We ran vdW-DF-C09 on Al4Ir6VTa (I4/mmm, no. 139) and found that its mean atomic volume is 14.0 Å^3/atom.
We ran SevenNet-l3i5 (machine-learned potential) on SnLiNO (R3m, no. 160) and found that its softest optical mode frequency at q = 0 (negative if unstable) is 120.1 cm^-1.